Relaxed structures from a DFT study of interstitial F near the interface of amorphous Al2O3 on amorphous InGaZn4O7

They can include metastable forms and reference structures, such as a clean host or a free molecule. Learned potentials proposed many of the starting structures, and made any amorphous part.

A periodic cell (Al52FGa11In11O155Zn44, charge -1), relaxed in r2SCAN:
274
Lattice="11 0 0 0 11 0 0 0 25.5228" pbc="T T T"
Al 3.61 1.34 0.045
Zn 3.568 4.391 0.04
Zn 0.552 1.326 0.192
O 5.516 3.882 0.178
O 8.556 7.744 0.171
Zn 2.257 6.935 0.344
Al 10.676 4.58 0.362
Zn 10.514 7.898 0.445
Zn 5.078 8.621 0.374
Ga 6.641 0.49 0.517
O 7.006 9.722 0.577
In 7.55 5.811 0.664
O 3.194 8.816 0.784
Zn 8.619 2.291 1.433
O 2.989 5.593 1.445
O 6.001 7.193 1.436
O 3.954 1.851 1.708
O 10.429 1.546 1.837
O 6.873 1.351 2.127
O 7.762 3.97 2.072
O 0.86 7.593 2.107
In 7.749 8.446 2.115
O 10.851 4.47 2.152
In 5.7 3.182 2.275
Zn 4.456 6.51 2.393
Zn 1.355 5.702 2.59
O 8.677 6.589 2.57
Zn 2.358 8.878 2.623
Zn 10.735 10.883 2.8
O 9.545 9.358 2.947
O 1.68 10.66 3.043
Ga 3.053 0.936 3.06
Zn 0.338 2.766 3.168
O 4.866 4.865 3.326
Zn 10.48 7.677 3.548
In 8.951 4.807 3.642
O 3.793 7.901 3.63
O 6.954 9.579 3.647
O 2.164 2.419 3.809
O 4.405 10.973 3.836
Zn 6.309 0.617 3.862
O 5.503 2.508 4.381
Zn 5.278 8.934 4.444
O 1.96 5.452 4.453
Ga 8.65 10.012 4.594
O 10.21 3.349 4.712
In 3.432 3.826 4.679
O 10.291 0.155 4.792
Zn 5.747 5.73 4.834
O 0.918 8.356 4.872
O 9.963 6.281 5.038
Zn 2.606 7.295 5.088
Zn 1.012 10.298 5.242
O 7.573 5.001 5.28
O 7.681 0.434 5.355
O 6.355 7.367 5.562
Zn 4.303 0.489 5.72
In 0.39 4.805 5.755
O 8.929 8.622 5.768
Zn 9.457 1.563 5.922
Ga 8.131 6.852 5.909
O 4.66 4.644 6.101
O 2.45 0.212 6.188
In 6.47 3.219 6.182
O 5.114 9.748 6.203
In 10.741 7.924 6.627
O 1.859 3.561 6.652
O 3.272 7.73 6.84
Zn 6.675 10.797 6.925
O 5.411 1.449 7.031
Zn 1.554 1.63 7.038
O 8.228 2.459 7.144
Zn 5.363 8.154 7.253
O 0.604 6.143 7.429
Zn 2.803 9.584 7.447
O 0.759 9.5 7.46
O 10.737 1.471 7.597
O 8.78 6.903 7.721
Zn 4.716 5.109 7.98
O 6.288 4.036 8.205
Zn 2.37 6.779 8.232
O 6.79 9.618 8.448
Zn 9.751 2.861 8.549
Ga 2.017 3.818 8.518
O 5.623 6.753 8.526
Zn 4.272 1.164 8.582
Zn 0.075 10.838 8.676
Zn 7.045 2.352 8.796
O 2.595 2.098 8.878
Zn 7.338 5.62 8.853
O 3.863 10.285 8.924
Zn 10.294 5.705 8.958
O 3.149 5.115 9.115
In 8.39 8.51 9.169
O 8.832 4.468 9.336
O 0.441 3.991 9.417
O 9.543 10.146 9.705
O 2.378 7.724 9.848
O 5.732 1.397 9.919
O 8.612 2.043 10.072
Zn 5.733 10.237 10.096
O 10.464 7.141 10.236
O 1.189 10.967 10.284
O 7.554 7.06 10.402
Zn 5.548 7.275 10.384
In 2.864 9.597 10.713
Ga 8.611 0.376 10.84
In 2.183 1.693 10.985
Ga 8.469 3.676 11.114
Ga 1.096 7.283 11.073
Zn 3.502 5.112 11.206
O 4.803 8.839 11.233
O 6.64 3.912 11.316
Ga 5.448 2.48 11.373
Zn 0.459 4.396 11.385
O 7.199 10.405 11.379
O 3.744 3.192 11.465
Zn 10.83 9.968 11.512
Zn 9.006 6.93 11.716
O 3.563 0.323 11.778
O 9.655 4.936 11.839
O 4.97 6.142 11.933
O 1.752 5.772 12.03
O 1.244 8.801 12.074
O 9.818 0.441 12.209
O 0.773 2.663 12.167
O 9.414 8.674 12.543
Zn 6.499 5.299 12.748
O 8.469 2.633 12.86
Zn 4.787 7.86 12.975
Zn 7.781 9.619 13.045
O 5.671 1.66 13.123
Ga 10.214 2.009 13.154
Al 4.166 0.545 13.393
O 8.034 6.233 13.553
Zn 9.728 5.314 13.813
O 3.077 7.546 13.865
Zn 10.786 8.537 13.9
Al 2.087 6.086 13.979
Ga 7.155 2.436 14.123
Zn 4.367 3.266 14.056
O 6.36 8.335 14.106
O 3.218 1.679 14.232
Zn 1.603 2.69 14.161
O 2.799 4.454 14.223
O 10.525 3.696 14.349
O 6.253 4.103 14.341
O 0.324 6.616 14.251
O 4.257 10.005 14.309
O 0.213 1.262 14.451
O 7.237 10.649 14.638
O 1.225 9.646 14.753
Al 7.656 7.361 14.89
Al 2.849 8.958 14.892
Al 5.798 9.773 15.272
O 9.184 8.071 15.401
Al 0.381 10.987 15.568
O 7.817 1.915 15.778
Al 8.162 0.201 16.016
O 4.484 5.715 16.047
O 1.992 6.045 16.024
O 4.605 3.236 16.114
Al 10.752 3.742 16.076
Al 3.065 4.424 16.139
Al 6.029 4.832 16.056
Al 0.336 6.658 16.094
O 9.743 10.46 16.056
O 1.52 3.288 16.231
O 7.06 6.451 16.28
O 10.16 5.391 16.485
O 3.224 8.492 16.549
O 5.322 0.177 16.551
O 6.361 8.914 16.732
O 0.433 8.256 16.917
O 1.031 0.526 17.026
O 7.475 4.217 16.985
Al 9.739 8.863 16.954
Al 4.849 1.801 17.102
O 9.896 2.83 17.246
Al 3.467 6.515 17.366
Al 1.634 2.029 17.512
Al 7.988 2.598 17.538
Al 8.537 5.592 17.558
O 7.713 0.061 17.751
F 9.331 7.284 17.768
Al 1.953 8.722 17.773
O 3.302 1.575 17.948
O 3.12 4.717 17.93
Al 6.362 7.503 17.87
Al 6.077 10.282 17.985
O 6.165 2.381 18.197
O 4.899 6.684 18.463
O 2.343 7.224 18.574
O 9.561 9.554 18.657
O 7.394 6.408 18.781
O 1.104 2.959 18.918
O 2.222 10.048 18.867
O 8.783 1.958 19.117
Al 10.208 3.13 19.09
O 9.194 4.647 19.069
O 6.003 8.879 19.121
Al 8.952 0.187 19.233
O 5.076 0.168 19.322
Al 3.312 0.384 19.265
Al 2.533 4.194 19.484
Al 5.703 3.047 19.746
Al 5.228 5.928 20.038
Al 9.957 8.498 20.006
O 3.905 3.052 20.131
O 1.142 5.303 20.059
O 6.39 4.596 20.188
Al 8.126 5.564 20.192
O 0.689 8.407 20.17
O 10.689 0.301 20.298
Al 1.995 6.986 20.301
O 9.229 7.019 20.445
Al 1.157 10.147 20.43
O 3.59 5.559 20.621
Al 5.02 8.627 20.575
O 7.763 10.835 20.563
Al 6.096 0.317 20.847
O 2.442 0.424 20.816
O 10.524 3.07 20.945
O 3.286 8.331 20.972
O 5.875 2.023 21.182
O 5.828 7.152 21.206
Al 0.577 4.387 21.424
O 9.515 9.189 21.634
Al 10.732 1.471 21.676
O 5.281 9.979 21.667
Al 4.238 2.608 21.873
O 8.384 5.531 22.047
O 2.177 3.765 22.061
O 1.823 6.625 22.13
Al 9.01 7.304 22.171
Al 8.416 10.494 22.223
O 0.956 10.049 22.383
O 9.228 1.147 22.541
Al 3.285 5.332 22.491
Al 2.332 0.31 22.6
Al 2.954 8.061 22.742
O 3.937 1.139 22.826
O 4.693 4.061 22.844
O 6.838 0.298 23.031
O 1.05 1.619 22.956
O 10.797 4.799 22.986
O 7.621 7.925 23.014
Al 5.958 7.212 23.081
O 4.192 6.825 23.172
O 10.422 7.478 23.267
O 7.547 3.373 23.417
Al 8.963 4.567 23.357
Al 10.609 9.293 23.365
Al 5.062 10.557 23.395
O 3.254 9.827 23.502
Al 7.886 1.651 23.566
Al 0.809 6.351 23.657
Al 1.627 3.274 23.784
O 8.967 9.939 23.894
Al 6.032 4.21 24.003
O 2.277 5.096 24.101
O 5.746 8.858 24.101
O 6.514 5.875 24.219
O 1.92 7.854 24.223
Al 7.697 8.884 24.549
O 2.992 2.736 24.789
Al 2.11 9.553 25.012
O 5.041 0.399 25.104
O 0.379 3.159 25.123
O 9.068 4.729 25.141
O 0.287 9.525 25.095
O 8.017 1.469 25.293
O 0.336 6.144 25.437
O 2.168 0.305 25.513

A periodic cell (Al52FGa11In11O155Zn44, charge +1), relaxed in r2SCAN:
274
Lattice="11 0 0 0 11 0 0 0 25.5228" pbc="T T T"
O 2.172 0.326 0.003
Al 3.615 1.353 0.065
Zn 3.547 4.38 0.068
Zn 0.542 1.32 0.221
O 5.501 3.883 0.195
O 8.559 7.756 0.192
Al 10.677 4.565 0.366
Zn 2.241 6.978 0.416
Zn 5.086 8.642 0.418
Ga 6.638 0.502 0.533
Zn 10.511 7.902 0.458
O 6.998 9.733 0.604
In 7.561 5.817 0.696
O 3.206 8.85 0.814
Zn 8.613 2.305 1.438
O 2.986 5.592 1.455
O 6.011 7.199 1.454
O 3.942 1.877 1.721
O 10.415 1.55 1.846
O 6.869 1.368 2.138
O 7.748 3.978 2.082
O 0.88 7.596 2.093
In 7.747 8.45 2.141
O 10.845 4.456 2.157
In 5.691 3.187 2.29
Zn 4.461 6.506 2.391
Zn 1.346 5.685 2.587
O 8.693 6.593 2.577
Zn 2.361 8.898 2.651
Zn 10.721 10.884 2.799
O 9.546 9.352 2.965
O 1.673 10.679 3.05
Ga 3.053 0.947 3.071
Zn 0.333 2.759 3.179
O 4.864 4.865 3.336
Zn 10.486 7.668 3.517
In 8.946 4.804 3.642
O 3.805 7.905 3.619
O 6.964 9.589 3.67
O 2.156 2.422 3.826
O 4.413 10.968 3.819
Zn 6.326 0.609 3.859
O 5.465 2.492 4.408
O 1.952 5.458 4.447
Zn 5.258 8.968 4.433
Ga 8.664 10.014 4.615
O 10.198 3.354 4.72
In 3.425 3.837 4.68
O 10.296 0.161 4.792
Zn 5.74 5.75 4.829
O 0.943 8.378 4.822
O 9.957 6.305 5.032
Zn 2.614 7.289 5.058
Zn 1.047 10.332 5.205
O 7.564 5.002 5.275
O 7.686 0.441 5.365
O 6.369 7.385 5.538
Zn 4.342 0.552 5.694
In 0.379 4.821 5.742
O 8.93 8.641 5.824
Zn 9.444 1.584 5.892
Ga 8.139 6.856 5.893
O 4.656 4.661 6.102
O 2.483 0.259 6.159
In 6.459 3.245 6.174
O 5.083 9.768 6.21
In 10.783 7.963 6.568
O 1.848 3.595 6.65
O 3.29 7.735 6.801
Zn 6.678 10.773 6.914
Zn 1.545 1.659 6.983
O 5.446 1.456 7.063
O 8.217 2.478 7.136
Zn 5.373 8.134 7.202
O 0.586 6.178 7.408
O 0.8 9.533 7.408
Zn 2.863 9.61 7.379
O 10.73 1.499 7.565
O 8.718 6.834 7.713
Zn 4.682 5.097 7.983
O 6.245 4.016 8.232
Zn 2.386 6.777 8.168
O 6.809 9.587 8.431
Zn 9.72 2.867 8.507
Ga 1.985 3.833 8.514
O 5.602 6.749 8.499
Zn 4.245 1.199 8.566
Zn 0.072 10.857 8.592
Zn 6.993 2.298 8.732
Zn 7.297 5.624 8.792
O 2.555 2.106 8.854
Zn 10.23 5.723 8.868
O 3.859 10.317 8.915
O 3.111 5.139 9.121
In 8.397 8.442 9.148
O 8.79 4.467 9.296
O 0.392 4.025 9.387
O 9.522 10.137 9.639
O 2.282 7.813 9.73
O 5.73 1.349 9.919
Zn 5.698 10.191 10.024
O 8.577 2.041 10.079
O 10.321 7.182 10.164
O 1.142 10.989 10.246
Zn 5.554 7.298 10.342
O 7.534 7.045 10.43
Ga 8.497 0.329 10.716
In 2.842 9.621 10.666
Ga 0.986 7.323 10.884
In 2.143 1.701 10.956
Ga 8.408 3.715 11.008
Zn 3.513 5.08 11.195
O 4.75 8.834 11.203
O 3.717 3.142 11.342
Zn 0.355 4.391 11.343
Zn 10.757 9.973 11.328
O 7.149 10.333 11.342
Ga 5.414 2.429 11.356
O 6.621 3.841 11.416
O 3.453 0.302 11.837
O 9.563 4.929 11.834
Zn 8.949 6.912 11.797
O 1.626 5.836 11.886
O 4.986 6.162 11.866
O 1.162 8.804 11.969
O 0.658 2.641 12.116
O 9.644 0.317 12.166
O 9.4 8.605 12.686
Zn 6.414 5.281 12.784
Zn 4.817 7.877 12.932
Ga 10.177 1.831 13.006
Zn 7.802 9.652 13.028
O 8.56 2.759 13.056
O 5.618 1.643 13.157
Al 4.054 0.573 13.437
O 3.546 4.945 13.543
Al 2.027 6.243 13.638
O 7.98 6.162 13.642
Zn 0.061 8.666 13.652
Zn 9.309 4.778 13.802
O 3.072 7.648 13.792
Zn 4.415 3.236 14.027
O 6.382 8.373 14.105
O 3.117 1.826 14.161
Ga 7.134 2.37 14.167
Zn 1.418 2.724 14.231
O 0.488 6.87 14.334
O 0.113 1.246 14.405
O 6.256 4.06 14.401
O 4.217 10.065 14.408
O 10.778 3.936 14.521
O 2.401 4.659 14.5
O 7.217 10.729 14.612
O 1.27 9.718 14.822
Al 2.853 8.943 14.948
Al 7.586 7.312 14.959
Al 5.81 9.805 15.26
Al 0.347 0.032 15.575
O 7.839 1.932 15.845
O 9.103 7.89 15.789
Al 8.118 0.219 16.03
Al 10.788 6.875 15.956
O 9.695 10.46 15.977
Al 5.895 4.816 16.069
O 4.248 5.648 16.103
O 4.593 3.191 16.168
O 6.756 6.431 16.229
O 1.595 3.204 16.339
Al 10.927 4.091 16.254
Al 3.092 4.244 16.343
O 9.77 5.531 16.465
F 1.119 5.669 16.504
O 5.349 0.177 16.588
O 3.089 8.273 16.562
O 6.379 8.927 16.712
Al 9.706 9.044 17.019
O 0.858 0.534 17.102
O 7.305 4.192 17.056
O 0.276 8.219 17.077
Al 4.862 1.764 17.195
O 9.955 3.073 17.288
Al 1.589 1.968 17.615
Al 8.004 2.614 17.551
Al 8.462 5.381 17.615
Al 3.571 6.468 17.56
Al 6.412 7.495 17.829
Al 1.872 8.61 17.842
O 7.745 10.981 17.763
O 3.282 1.516 17.977
O 3.076 4.722 18.047
Al 6.09 10.257 18.015
O 6.191 2.335 18.258
O 5.063 6.539 18.505
O 7.76 6.652 18.614
O 2.417 7.187 18.673
O 9.471 9.439 18.719
O 2.221 10.008 18.831
O 8.846 1.907 19.037
O 1.118 2.93 19.014
Al 10.218 3.127 19.132
O 9.12 4.596 19.147
O 5.939 8.826 19.094
Al 8.953 0.154 19.27
Al 3.334 0.305 19.276
O 5.1 0.15 19.354
Al 2.506 4.166 19.621
Al 5.764 3.096 19.769
O 6.459 4.694 20.113
O 1.103 5.31 20.102
Al 9.99 8.499 20.103
O 3.968 3.092 20.16
Al 8.16 5.645 20.221
Al 5.193 5.918 20.16
O 0.718 8.408 20.157
O 10.678 0.265 20.288
Al 1.993 6.966 20.379
Al 1.175 10.138 20.445
O 9.338 6.988 20.517
Al 5.025 8.638 20.608
O 7.766 10.826 20.581
O 3.558 5.568 20.679
O 2.454 0.389 20.807
Al 6.114 0.342 20.907
O 10.49 3.058 20.976
O 3.297 8.329 21.01
O 5.947 2.07 21.194
O 5.855 7.164 21.231
Al 0.52 4.397 21.465
Al 10.735 1.45 21.689
O 9.517 9.192 21.676
O 5.296 9.979 21.687
Al 4.308 2.612 21.891
O 2.144 3.787 22.043
O 8.342 5.565 22.079
O 1.814 6.647 22.179
Al 9.022 7.306 22.242
Al 8.409 10.49 22.26
O 0.952 10.054 22.383
O 9.23 1.138 22.548
Al 2.349 0.307 22.602
Al 3.266 5.332 22.55
O 3.969 1.13 22.785
O 4.704 4.082 22.845
Al 2.962 8.069 22.79
O 1.072 1.614 22.936
O 6.835 0.315 23.017
O 10.752 4.835 23.005
O 7.621 7.955 23.04
Al 5.965 7.225 23.132
O 4.2 6.823 23.19
O 10.43 7.505 23.323
O 7.534 3.381 23.426
Al 8.93 4.586 23.384
Al 10.618 9.319 23.414
Al 5.064 10.554 23.421
O 3.252 9.842 23.518
Al 7.891 1.663 23.576
Al 0.807 6.358 23.704
Al 1.639 3.253 23.785
O 8.966 9.958 23.928
Al 6.027 4.22 24.038
O 2.261 5.078 24.113
O 5.739 8.867 24.128
O 6.528 5.882 24.246
O 1.931 7.863 24.27
Al 7.7 8.9 24.588
O 3.027 2.73 24.754
Al 2.119 9.573 25.048
O 5.043 0.415 25.108
O 0.389 3.147 25.117
O 0.296 9.549 25.124
O 9.06 4.72 25.164
O 8.011 1.474 25.299
O 0.332 6.137 25.463

A periodic cell (Al52FGa11In11O155Zn44, charge +1), relaxed in r2SCAN:
274
Lattice="11 0 0 0 11 0 0 0 25.5228" pbc="T T T"
O 2.187 0.317 0.017
Al 3.63 1.346 0.072
Zn 3.571 4.378 0.066
Zn 0.56 1.315 0.23
O 5.523 3.876 0.186
O 8.575 7.75 0.19
Al 10.694 4.563 0.365
Zn 2.257 6.973 0.41
Zn 5.101 8.637 0.413
Ga 6.653 0.495 0.532
Zn 10.528 7.896 0.453
O 7.012 9.725 0.603
In 7.579 5.811 0.687
O 3.22 8.842 0.811
Zn 8.63 2.297 1.437
O 6.029 7.192 1.445
O 3.002 5.589 1.453
O 3.962 1.872 1.726
O 10.43 1.545 1.853
O 6.885 1.361 2.138
O 7.769 3.973 2.078
O 0.89 7.598 2.09
In 7.761 8.447 2.143
O 10.861 4.458 2.156
In 5.712 3.184 2.287
Zn 4.476 6.51 2.386
Zn 1.36 5.688 2.585
O 8.712 6.592 2.571
Zn 2.374 8.897 2.653
Zn 10.739 10.886 2.823
O 9.556 9.355 2.976
Ga 3.067 0.945 3.076
O 1.689 10.677 3.062
Zn 0.346 2.763 3.179
O 4.888 4.868 3.326
Zn 10.499 7.671 3.52
In 8.958 4.809 3.644
O 3.822 7.904 3.619
O 6.972 9.577 3.678
O 2.169 2.422 3.826
O 4.427 10.969 3.83
Zn 6.339 0.603 3.859
O 5.476 2.494 4.41
O 1.966 5.46 4.446
Zn 5.268 8.966 4.457
Ga 8.672 10.01 4.626
O 10.215 3.361 4.719
In 3.444 3.841 4.661
O 10.307 0.164 4.81
Zn 5.751 5.765 4.824
O 0.957 8.38 4.822
O 9.966 6.31 5.039
Zn 2.629 7.293 5.06
Zn 1.057 10.334 5.243
O 7.572 5.013 5.268
O 7.693 0.438 5.369
O 6.371 7.388 5.574
Zn 4.362 0.568 5.699
In 0.391 4.829 5.741
O 8.937 8.64 5.838
Zn 9.451 1.59 5.904
Ga 8.143 6.855 5.918
O 4.659 4.675 6.085
O 2.506 0.283 6.185
In 6.473 3.256 6.172
O 5.083 9.777 6.227
In 10.795 7.971 6.568
O 1.864 3.595 6.651
O 3.306 7.745 6.8
Zn 6.687 10.781 6.926
Zn 1.536 1.674 6.974
O 5.462 1.467 7.077
O 8.227 2.495 7.132
Zn 5.406 8.154 7.245
O 0.593 6.187 7.407
O 0.807 9.564 7.38
Zn 2.891 9.617 7.389
O 10.742 1.516 7.584
O 8.703 6.834 7.739
Zn 4.691 5.133 7.951
O 6.244 4.041 8.211
Zn 2.389 6.797 8.161
O 6.812 9.571 8.428
Zn 9.703 2.878 8.527
Ga 1.975 3.856 8.503
Zn 4.244 1.221 8.566
O 5.567 6.766 8.557
Zn 0.065 10.858 8.598
Zn 6.98 2.333 8.753
O 2.607 2.181 8.95
Zn 7.28 5.626 8.854
Zn 10.197 5.726 8.858
O 3.891 10.333 8.931
O 3.119 5.154 9.112
In 8.414 8.464 9.189
O 0.38 4.061 9.352
O 8.776 4.467 9.353
O 2.238 7.903 9.673
O 9.543 10.163 9.679
O 5.682 1.404 9.949
O 8.546 2.033 10.047
Zn 5.694 10.198 10.019
O 10.285 7.212 10.136
O 1.183 0.02 10.226
O 7.497 7.059 10.448
Zn 5.525 7.3 10.41
In 2.848 9.656 10.674
Ga 8.512 0.356 10.767
Ga 0.956 7.391 10.831
In 2.137 1.743 11.001
Ga 8.404 3.679 11.077
Zn 3.5 5.127 11.105
O 6.582 3.93 11.338
Zn 0.384 4.397 11.311
O 4.718 8.839 11.261
O 7.15 10.313 11.306
Ga 5.423 2.48 11.389
Zn 10.826 10.136 11.392
O 3.727 3.233 11.66
O 9.598 4.946 11.842
O 1.657 5.901 11.777
Zn 8.93 6.914 11.769
O 3.418 0.332 11.885
O 0.55 2.61 12.02
O 4.904 6.143 11.957
O 1.123 8.831 11.974
O 9.628 0.353 12.233
O 9.325 8.563 12.731
O 8.39 2.629 12.824
Zn 6.443 5.308 12.765
Zn 4.727 7.849 12.989
Zn 7.77 9.648 13.006
O 5.638 1.61 13.133
Ga 10.115 1.956 13.105
Al 4.133 0.512 13.453
Al 1.863 6.124 13.61
O 7.984 6.171 13.644
Zn 10.994 8.594 13.624
O 1.726 4.295 13.766
Zn 9.572 5.102 13.796
O 2.941 7.511 13.828
Zn 4.347 3.258 13.938
Ga 7.114 2.419 14.118
O 0.219 6.655 14.196
O 6.317 8.281 14.152
O 0.196 1.058 14.275
Zn 1.529 2.406 14.254
O 3.266 1.697 14.353
O 6.174 4.069 14.352
O 3.028 4.732 14.383
O 4.21 9.953 14.374
O 10.291 3.516 14.466
O 7.188 10.624 14.607
O 1.215 9.543 14.849
Al 2.84 8.854 14.95
Al 7.595 7.291 14.972
Al 5.796 9.713 15.28
Al 0.335 10.92 15.538
O 7.793 1.88 15.767
O 9.158 7.738 15.848
Al 8.101 0.171 15.984
Al 10.932 6.805 15.98
O 9.678 10.381 15.968
Al 10.746 3.739 16.122
Al 5.936 4.769 16.079
O 4.351 5.685 16.108
O 4.623 3.224 16.201
O 1.542 3.278 16.243
F 1.593 6.04 16.18
Al 3.122 4.316 16.281
O 6.843 6.369 16.256
O 5.336 0.115 16.585
O 10.072 5.369 16.552
O 3.169 8.319 16.593
O 6.494 8.903 16.729
O 0.911 0.567 16.979
O 7.407 4.126 17.012
Al 9.712 8.962 17.023
Al 4.858 1.743 17.138
O 0.311 8.19 17.099
O 9.885 2.82 17.289
Al 1.618 1.994 17.545
Al 3.593 6.498 17.528
Al 7.969 2.487 17.556
Al 8.561 5.332 17.571
O 7.753 0.066 17.747
Al 6.473 7.455 17.838
O 3.288 1.522 17.945
Al 1.909 8.616 17.853
O 3.053 4.746 17.991
Al 6.117 10.248 18.02
O 6.176 2.309 18.227
O 5.093 6.531 18.5
O 7.838 6.6 18.584
O 2.461 7.2 18.681
O 9.449 9.428 18.706
O 2.203 10.039 18.815
O 1.112 2.932 18.942
Al 10.212 3.061 19.139
O 9.207 4.573 19.114
O 5.983 8.81 19.093
O 8.776 1.917 19.153
Al 8.948 0.155 19.288
Al 3.336 0.323 19.261
O 5.099 0.127 19.351
Al 2.521 4.175 19.563
Al 5.774 3.08 19.745
O 3.97 3.095 20.12
O 6.494 4.674 20.081
O 1.14 5.296 20.101
O 0.734 8.409 20.145
Al 10.004 8.497 20.094
Al 8.221 5.609 20.187
Al 5.226 5.903 20.151
O 10.68 0.256 20.268
Al 2.025 6.96 20.378
Al 1.184 10.139 20.434
O 9.364 6.979 20.505
Al 5.048 8.628 20.6
O 7.754 10.789 20.579
O 3.587 5.563 20.668
O 2.458 0.401 20.797
Al 6.11 0.335 20.909
O 10.547 3.024 20.969
O 3.315 8.329 21.007
O 5.931 2.062 21.175
O 5.875 7.152 21.226
Al 0.567 4.368 21.458
Al 10.754 1.422 21.697
O 9.53 9.184 21.668
O 5.303 9.967 21.689
Al 4.284 2.621 21.869
O 2.192 3.757 22.05
O 8.381 5.538 22.054
O 1.84 6.637 22.173
Al 9.04 7.286 22.228
Al 8.409 10.471 22.255
O 0.954 10.064 22.367
O 9.239 1.118 22.538
Al 3.294 5.325 22.543
Al 2.363 0.306 22.595
O 3.977 1.131 22.774
O 4.728 4.078 22.83
Al 2.985 8.063 22.787
O 1.084 1.605 22.948
O 6.841 0.313 23.012
O 10.789 4.809 22.996
O 7.643 7.937 23.034
Al 5.986 7.214 23.124
O 4.221 6.819 23.187
O 10.45 7.491 23.308
O 7.558 3.368 23.418
Al 8.959 4.569 23.372
Al 10.627 9.309 23.402
Al 5.075 10.552 23.418
O 3.26 9.841 23.514
Al 7.907 1.65 23.572
Al 0.83 6.349 23.696
Al 1.658 3.247 23.793
O 8.974 9.946 23.921
Al 6.049 4.207 24.026
O 2.284 5.073 24.108
O 5.76 8.86 24.123
O 6.551 5.869 24.233
O 1.95 7.857 24.262
Al 7.713 8.886 24.585
O 3.046 2.724 24.762
Al 2.132 9.568 25.046
O 5.056 0.408 25.107
O 0.41 3.143 25.126
O 0.309 9.542 25.109
O 9.082 4.716 25.152
O 8.027 1.465 25.297
O 0.351 6.133 25.455
